Simulation summary

Q: What does PBEsol+U+V give for K3CoI5 [No. 62] (element: Co)?
A: The average Hubbard interaction ⟨U⟩ by the linear-response (LR) method is 4.77 eV, the metal–ligand Hubbard ⟨V⟩ (LR) is -0.22 eV and the fraction of d character at the top of the valence band in PBEsol+U+V is 2 %.

Task: estimate the PBEsol+U+V result for VTcOF5·4H2O [P21] (element: V).
Answer: average Hubbard interaction ⟨U⟩ by the linear-response (LR) method 6.35 eV, metal–ligand Hubbard ⟨V⟩ (LR) 1.57 eV and fraction of d character at the top of the valence band in PBEsol+U+V 65 %

Task: estimate the PBEsol+U+V result for K2Fe4O7 [No. 162] (element: Fe).
Answer: average Hubbard interaction ⟨U⟩ by the linear-response (LR) method 6.18 eV, metal–ligand Hubbard ⟨V⟩ (LR) 1.22 eV and fraction of d character at the top of the valence band in PBEsol+U+V 14 %

Q: What does PBEsol+U+V give for CrTi2O5 [P-1] (element: Ti)?
A: The average Hubbard interaction ⟨U⟩ by the linear-response (LR) method is 5.74 eV, the metal–ligand Hubbard ⟨V⟩ (LR) is 1.13 eV and the fraction of d character at the top of the valence band in PBEsol+U+V is 72 %.

Task: estimate the PBEsol+U+V result for Mg4VO5 [No. 12] (element: V).
Answer: average Hubbard interaction ⟨U⟩ by the linear-response (LR) method 5.97 eV, metal–ligand Hubbard ⟨V⟩ (LR) 0.87 eV and fraction of d character at the top of the valence band in PBEsol+U+V 69 %

Task: estimate the PBEsol+U+V result for Mg3NiO4 [No. 221] (element: Ni).
Answer: average Hubbard interaction ⟨U⟩ by the linear-response (LR) method 7.54 eV, metal–ligand Hubbard ⟨V⟩ (LR) 0.82 eV and fraction of d character at the top of the valence band in PBEsol+U+V 7 %